Calculations on Hf4TiC5 in R-3m with vdW-DF3-opt1 yield a formation enthalpy of -1.02 eV atom⁻¹.
Calculations on Mg2InSbO6 in R3, #146 (uniaxial [0001] strain of -1%) with hybrid DFT (HSE06) yield a calculated E_g (direct) of 4.266 eV, a median optical excitation energy of 11.43 eV, a total energy per atom referenced to zero strain of 0.870 meV atom⁻¹ and a uniaxial normal stress (compression negative) of -2.286 GPa.
With DFT (PBEsol), we obtain for Cs2CdSnTeSe3 in P21 a formation enthalpy of -0.78 eV atom⁻¹.
With DFT (PBEsol), we obtain for cesium rubidium tin iodide (CsRbSnI6) in I-4m2, #119 (remark: doubtful: the cell may not be fully relaxed) a lattice parameter a of 8.157 angstrom, a c lattice constant of 11.43 angstrom and a D_calc of 4.797 g/cc.